Calculated properties

When Sc on Si's site next to Ti on Si's site in 4H-SiC (P63mc) (4H polytype, charge 0, spin 1/2, on the quasi-cubic site of Si and the quasi-cubic site of Si, about C1 symmetry, nucleus: C with 4 Si at 1.87 to 1.90 Å, 2.8 Å from the atom with the most spin, the lower in isotropic coupling's size of 2 such) is calculated with PBEsol on HSE06 geometries, the ¹³C Fermi contact term a is 7.31 MHz, the anisotropic ¹³C HFC A_aniso (A∥ = A_iso + 2A_aniso) is 6.13 MHz and the ∫(ρ↑ − ρ↓) dV over the atom's Voronoi cell is 0.057 electrons.